{"compound": "Br2IPbRb", "space_group": "P4/mmm", "method": "PET-OMAD-S (machine-learned potential)", "remark": "without LO-TO splitting", "maximum zone-center phonon frequency (no LO-TO splitting) [cm-1]": 96}
{"compound": "In2NP", "space_group": "P3m1", "system": "+1.5% shear strain between [1-100] and [0001]", "method": "PBE", "remark": "without LO-TO splitting", "maximum zone-center phonon frequency (no LO-TO splitting) [cm-1]": 467}